Calculations on a lead-on-aluminum substitution in 3R-copper aluminum oxide (substituted fraction x = 1/13) with DFT-r2SCAN yield a net μ_spin per cell of 1 Bohr magnetons and a largest on-site spin moment of 0.188 Bohr magnetons.
With DFT-PBEsol, we obtain for a selenium-on-oxygen substitution (3-fold site) in zinc manganese tin oxide (ZnMn2SnO6) (space group R3) (substituted fraction x = 1/24) a net μ_spin per cell of 32 Bohr magnetons and a largest on-site spin moment of 3.671 Bohr magnetons.